Calculations on a near-interface V_N–F defect in the Al₂SiO₅/GaN(0001) stack (N-face GaN(0001̄)/Al₂SiO₅, interface no. 2, 0.8 Å on the GaN side) with HSE06 (remark: one site in one model; shallow levels aren't counted; includes a wider rearrangement of the stack; its depth differs with its charge) yield a stable charge with the Fermi level at the VBM of GaN of 2 e and a stable charge with the Fermi level at the CBM of GaN of 0.00 e.
With HISS, we obtain for the nitrogen vacancy with an added hydrogen atom near the interface of SiO₂ deposited on the polar faces of GaN (N-face GaN(0001̄)/SiO₂, interface no. 2, 5.9 Å on the GaN side) (remark: one site in one model; shallow levels aren't counted; the passivant doesn't stay bonded at the defect; its depth differs with its charge) a stable charge with the Fermi level at the VBM of GaN of 4 e and a stable charge with the Fermi level at the CBM of GaN of 0.00 e.
Calculations on interstitial H near the Si₃N₄/GaN interfaces on both polar faces (2.5 Å inside GaN from interface 2, where its N face (0001̄) meets Si₃N₄, charge +1 geometry bonded to 1 N, charge -1 geometry bonded to 2 Ga) with TASK (remark: one site in one model; shallow levels aren't counted) yield a stable charge with the Fermi level at the VBM of GaN of 1 e and a stable charge with the Fermi level at the CBM of GaN of -1 e.
With r²SCAN, we obtain for an N vacancy near the interface of HfO2 on GaN(0001) (6.2 Å into the GaN from interface 2, the N face, (000-1), of GaN against HfO2, at a site bonded to 4 Ga) (remark: one site in one model; shallow levels aren't counted) a stable charge with the Fermi level at the VBM of GaN of 3 e and a stable charge with the Fermi level at the CBM of GaN of 1 e.
With r²SCAN, we obtain for Si on Ga's site with added H near the interface of Al2O3 on GaN(0001) (Ga-face GaN(0001)/Al₂O₃, interface no. 1, 0.9 Å on the GaN side) (remark: one site in one model; shallow levels aren't counted; the passivant doesn't stay bonded at the defect) a stable charge with the Fermi level at the VBM of GaN of 2 e and a stable charge with the Fermi level at the CBM of GaN of 0.00 e.
With HISS, we obtain for Mg on Ga's site near the interface of pseudomorphic Al0.25Ga0.75N on GaN(0001) (4.0 Å into the Al0.25Ga0.75N from interface 1, the Ga face, (0001), of GaN against Al0.25Ga0.75N) (remark: one site in one model; shallow levels aren't counted) a stable charge with the Fermi level at the VBM of GaN of 0.00 e and a stable charge with the Fermi level at the CBM of GaN of -1 e.